Task: estimate the r2SCAN+U result for Ag2FeTeO6 in P21/c.
Answer: Drude plasma energy ħΩ_p 0.89 eV, square root of the mean-square Fermi velocity 1.63 ×10⁵ m/s, ρ·λ 108 ×10⁻¹⁶ Ω m², lowest plasma frequency ω_p 0.40 eV, maximum plasma frequency 1.42 eV and resistivity–mean free path product along the best axis 45.6 ×10⁻¹⁶ Ω m²

Q: What does r2SCAN meta-GGA give for CaLaAg3 in Cmcm?
A: The Drude plasma energy ħΩ_p is 3.62 eV, the square root of the mean-square Fermi velocity is 4.38 ×10⁵ m/s, the ρ·λ is 18.3 ×10⁻¹⁶ Ω m², the lowest plasma frequency ω_p is 3.32 eV, the maximum plasma frequency is 4.13 eV and the resistivity–mean free path product along the best axis is 14.3 ×10⁻¹⁶ Ω m².

Q: What does r2SCAN meta-GGA give for Rh4GeAs3 in Pm?
A: The Drude plasma energy ħΩ_p is 2.95 eV, the square root of the mean-square Fermi velocity is 3.56 ×10⁵ m/s, the ρ·λ is 23.6 ×10⁻¹⁶ Ω m², the lowest plasma frequency ω_p is 2.14 eV, the maximum plasma frequency is 3.46 eV and the resistivity–mean free path product along the best axis is 18.7 ×10⁻¹⁶ Ω m².

Q: What does r2SCAN meta-GGA give for Ca4Pt in I41/amd?
A: The Drude plasma energy ħΩ_p is 2.72 eV, the square root of the mean-square Fermi velocity is 4.15 ×10⁵ m/s, the ρ·λ is 29.1 ×10⁻¹⁶ Ω m², the lowest plasma frequency ω_p is 2.70 eV, the maximum plasma frequency is 2.76 eV and the resistivity–mean free path product along the best axis is 27.7 ×10⁻¹⁶ Ω m².

Task: estimate the r2SCAN meta-GGA result for Pu2Os3Si in R-3m.
Answer: Drude plasma energy ħΩ_p 3.38 eV, square root of the mean-square Fermi velocity 2.24 ×10⁵ m/s, ρ·λ 11.4 ×10⁻¹⁶ Ω m², lowest plasma frequency ω_p 3.13 eV, maximum plasma frequency 3.85 eV and resistivity–mean free path product along the best axis 9.07 ×10⁻¹⁶ Ω m²

Task: estimate the r2SCAN meta-GGA result for InTaSe2 in P-6m2.
Answer: Drude plasma energy ħΩ_p 2.45 eV, square root of the mean-square Fermi velocity 3.84 ×10⁵ m/s, ρ·λ 33.2 ×10⁻¹⁶ Ω m², lowest plasma frequency ω_p 2.33 eV, maximum plasma frequency 2.52 eV and resistivity–mean free path product along the best axis 29.3 ×10⁻¹⁶ Ω m²

Q: What does r2SCAN meta-GGA give for Ba2CaBiO6 in R-3?
A: The Drude plasma energy ħΩ_p is 1.24 eV, the square root of the mean-square Fermi velocity is 1.25 ×10⁵ m/s, the ρ·λ is 43.3 ×10⁻¹⁶ Ω m², the lowest plasma frequency ω_p is 1.11 eV, the maximum plasma frequency is 1.47 eV and the resistivity–mean free path product along the best axis is 31.1 ×10⁻¹⁶ Ω m².

Task: estimate the r2SCAN meta-GGA result for MoRuSi in Pnma.
Answer: Drude plasma energy ħΩ_p 2.28 eV, square root of the mean-square Fermi velocity 2.39 ×10⁵ m/s, ρ·λ 24.6 ×10⁻¹⁶ Ω m², lowest plasma frequency ω_p 2.07 eV, maximum plasma frequency 2.49 eV and resistivity–mean free path product along the best axis 21.7 ×10⁻¹⁶ Ω m²

Task: estimate the r2SCAN meta-GGA result for Ho4CoCd in F-43m.
Answer: Drude plasma energy ħΩ_p 1.77 eV, square root of the mean-square Fermi velocity 1.96 ×10⁵ m/s and ρ·λ 33.0 ×10⁻¹⁶ Ω m²

Task: estimate the r2SCAN+rVV10 result for MnNbS4 in C2/m.
Answer: Drude plasma energy ħΩ_p 2.46 eV, square root of the mean-square Fermi velocity 3.77 ×10⁵ m/s, ρ·λ 33.3 ×10⁻¹⁶ Ω m², lowest plasma frequency ω_p 1.08 eV, maximum plasma frequency 3.22 eV and resistivity–mean free path product along the best axis 19.9 ×10⁻¹⁶ Ω m²

Q: What does r2SCAN meta-GGA give for MnCrVSe4 in Cm?
A: The Drude plasma energy ħΩ_p is 1.39 eV, the square root of the mean-square Fermi velocity is 2.14 ×10⁵ m/s, the ρ·λ is 57.9 ×10⁻¹⁶ Ω m², the lowest plasma frequency ω_p is 0.72 eV, the maximum plasma frequency is 2.00 eV and the resistivity–mean free path product along the best axis is 28.7 ×10⁻¹⁶ Ω m².

Task: estimate the r2SCAN meta-GGA result for ScCo5Ga7 in Imm2.
Answer: Drude plasma energy ħΩ_p 3.17 eV, square root of the mean-square Fermi velocity 3.42 ×10⁵ m/s, ρ·λ 19.4 ×10⁻¹⁶ Ω m², lowest plasma frequency ω_p 2.65 eV, maximum plasma frequency 3.66 eV and resistivity–mean free path product along the best axis 15.6 ×10⁻¹⁶ Ω m²

Task: estimate the r2SCAN meta-GGA result for ZrPt2Zn in Fm-3m.
Answer: Drude plasma energy ħΩ_p 6.30 eV, square root of the mean-square Fermi velocity 7.31 ×10⁵ m/s and ρ·λ 9.37 ×10⁻¹⁶ Ω m²

Task: estimate the r2SCAN meta-GGA result for Cr2Ir in Fd-3m.
Answer: Drude plasma energy ħΩ_p 4.45 eV, square root of the mean-square Fermi velocity 3.86 ×10⁵ m/s and ρ·λ 10.5 ×10⁻¹⁶ Ω m²

Task: estimate the r2SCAN meta-GGA result for La5Si3N in I4/mcm.
Answer: Drude plasma energy ħΩ_p 1.48 eV, square root of the mean-square Fermi velocity 1.89 ×10⁵ m/s, ρ·λ 46.0 ×10⁻¹⁶ Ω m², lowest plasma frequency ω_p 1.20 eV, maximum plasma frequency 1.60 eV and resistivity–mean free path product along the best axis 39.1 ×10⁻¹⁶ Ω m²

Task: estimate the r2SCAN meta-GGA result for Hf2BBi in R-3m.
Answer: Drude plasma energy ħΩ_p 4.98 eV, square root of the mean-square Fermi velocity 5.63 ×10⁵ m/s, ρ·λ 12.4 ×10⁻¹⁶ Ω m², lowest plasma frequency ω_p 3.37 eV, maximum plasma frequency 5.62 eV and resistivity–mean free path product along the best axis 10.1 ×10⁻¹⁶ Ω m²

Task: estimate the r2SCAN meta-GGA result for Mg7Zr in I4/mmm.
Answer: Drude plasma energy ħΩ_p 3.63 eV, square root of the mean-square Fermi velocity 5.07 ×10⁵ m/s, ρ·λ 20.3 ×10⁻¹⁶ Ω m², lowest plasma frequency ω_p 3.09 eV, maximum plasma frequency 3.87 eV and resistivity–mean free path product along the best axis 18.0 ×10⁻¹⁶ Ω m²

Task: estimate the r2SCAN meta-GGA result for Heusler ScPt2Sn.
Answer: Drude plasma energy ħΩ_p 6.03 eV, square root of the mean-square Fermi velocity 7.24 ×10⁵ m/s and ρ·λ 10.1 ×10⁻¹⁶ Ω m²

Task: estimate the r2SCAN meta-GGA result for Nb2AuC in R-3m.
Answer: Drude plasma energy ħΩ_p 4.95 eV, square root of the mean-square Fermi velocity 5.19 ×10⁵ m/s, ρ·λ 11.2 ×10⁻¹⁶ Ω m², lowest plasma frequency ω_p 4.18 eV, maximum plasma frequency 5.29 eV and resistivity–mean free path product along the best axis 9.46 ×10⁻¹⁶ Ω m²

Q: What does r2SCAN meta-GGA give for LaPdZn2In in Imm2?
A: The Drude plasma energy ħΩ_p is 5.26 eV, the square root of the mean-square Fermi velocity is 6.01 ×10⁵ m/s, the ρ·λ is 11.2 ×10⁻¹⁶ Ω m², the lowest plasma frequency ω_p is 4.52 eV, the maximum plasma frequency is 5.90 eV and the resistivity–mean free path product along the best axis is 8.99 ×10⁻¹⁶ Ω m².

Task: estimate the r2SCAN meta-GGA result for ScTi2GaN in P4/mmm.
Answer: Drude plasma energy ħΩ_p 2.97 eV, square root of the mean-square Fermi velocity 2.80 ×10⁵ m/s, ρ·λ 16.7 ×10⁻¹⁶ Ω m², lowest plasma frequency ω_p 2.92 eV, maximum plasma frequency 3.07 eV and resistivity–mean free path product along the best axis 16.7 ×10⁻¹⁶ Ω m²

Task: estimate the r2SCAN meta-GGA result for V3Mn5 in Cmmm.
Answer: Drude plasma energy ħΩ_p 3.34 eV, square root of the mean-square Fermi velocity 4.32 ×10⁵ m/s, ρ·λ 20.4 ×10⁻¹⁶ Ω m², lowest plasma frequency ω_p 3.26 eV, maximum plasma frequency 3.42 eV and resistivity–mean free path product along the best axis 20.0 ×10⁻¹⁶ Ω m²

Task: estimate the r2SCAN meta-GGA result for Nb3Mn4B7 in Cmcm.
Answer: Drude plasma energy ħΩ_p 2.47 eV, square root of the mean-square Fermi velocity 2.50 ×10⁵ m/s, ρ·λ 21.7 ×10⁻¹⁶ Ω m², lowest plasma frequency ω_p 1.99 eV, maximum plasma frequency 2.74 eV and resistivity–mean free path product along the best axis 17.7 ×10⁻¹⁶ Ω m²

Q: What does r2SCAN meta-GGA give for Pt3AuBe2 in P4/mmm?
A: The Drude plasma energy ħΩ_p is 6.51 eV, the square root of the mean-square Fermi velocity is 9.14 ×10⁵ m/s, the ρ·λ is 11.6 ×10⁻¹⁶ Ω m², the lowest plasma frequency ω_p is 5.52 eV, the maximum plasma frequency is 6.95 eV and the resistivity–mean free path product along the best axis is 10.5 ×10⁻¹⁶ Ω m².

Task: estimate the r2SCAN meta-GGA result for TaMn8Ru3 in P3m1.
Answer: Drude plasma energy ħΩ_p 1.37 eV, square root of the mean-square Fermi velocity 1.19 ×10⁵ m/s, ρ·λ 34.8 ×10⁻¹⁶ Ω m², lowest plasma frequency ω_p 0.85 eV, maximum plasma frequency 1.56 eV and resistivity–mean free path product along the best axis 27.5 ×10⁻¹⁶ Ω m²

Q: What does r2SCAN meta-GGA give for Cu4Sb in I4/m?
A: The Drude plasma energy ħΩ_p is 6.90 eV, the square root of the mean-square Fermi velocity is 9.54 ×10⁵ m/s, the ρ·λ is 10.2 ×10⁻¹⁶ Ω m², the lowest plasma frequency ω_p is 6.56 eV, the maximum plasma frequency is 7.07 eV and the resistivity–mean free path product along the best axis is 9.86 ×10⁻¹⁶ Ω m².

Q: What does r2SCAN meta-GGA give for Fe3Ni3Al2 in Pmmm?
A: The Drude plasma energy ħΩ_p is 5.09 eV, the square root of the mean-square Fermi velocity is 4.17 ×10⁵ m/s, the ρ·λ is 10.6 ×10⁻¹⁶ Ω m², the lowest plasma frequency ω_p is 4.73 eV, the maximum plasma frequency is 5.27 eV and the resistivity–mean free path product along the best axis is 10.1 ×10⁻¹⁶ Ω m².

Task: estimate the r2SCAN meta-GGA result for LuNbOs2 in P4/mmm.
Answer: Drude plasma energy ħΩ_p 3.81 eV, square root of the mean-square Fermi velocity 7.44 ×10⁵ m/s, ρ·λ 26.5 ×10⁻¹⁶ Ω m², lowest plasma frequency ω_p 3.57 eV, maximum plasma frequency 3.93 eV and resistivity–mean free path product along the best axis 25.8 ×10⁻¹⁶ Ω m²

Q: What does r2SCAN meta-GGA give for V2Pd8Al in C2/m?
A: The Drude plasma energy ħΩ_p is 2.19 eV, the square root of the mean-square Fermi velocity is 1.87 ×10⁵ m/s, the ρ·λ is 21.4 ×10⁻¹⁶ Ω m², the lowest plasma frequency ω_p is 2.03 eV, the maximum plasma frequency is 2.32 eV and the resistivity–mean free path product along the best axis is 18.6 ×10⁻¹⁶ Ω m².

Q: What does r2SCAN meta-GGA give for Ba2Pd5Sb in I4mm?
A: The Drude plasma energy ħΩ_p is 2.50 eV, the square root of the mean-square Fermi velocity is 3.54 ×10⁵ m/s, the ρ·λ is 30.5 ×10⁻¹⁶ Ω m², the lowest plasma frequency ω_p is 1.42 eV, the maximum plasma frequency is 2.89 eV and the resistivity–mean free path product along the best axis is 24.0 ×10⁻¹⁶ Ω m².

Q: What does r2SCAN meta-GGA give for RhAgZn2 in P4/mmm?
A: The Drude plasma energy ħΩ_p is 6.63 eV, the square root of the mean-square Fermi velocity is 9.78 ×10⁵ m/s, the ρ·λ is 11.2 ×10⁻¹⁶ Ω m², the lowest plasma frequency ω_p is 6.18 eV, the maximum plasma frequency is 7.45 eV and the resistivity–mean free path product along the best axis is 8.74 ×10⁻¹⁶ Ω m².

Task: estimate the r2SCAN meta-GGA result for La4Mg3Ni2 in P2/m.
Answer: Drude plasma energy ħΩ_p 2.72 eV, square root of the mean-square Fermi velocity 2.84 ×10⁵ m/s, ρ·λ 21.1 ×10⁻¹⁶ Ω m², lowest plasma frequency ω_p 2.54 eV, maximum plasma frequency 2.90 eV and resistivity–mean free path product along the best axis 18.9 ×10⁻¹⁶ Ω m²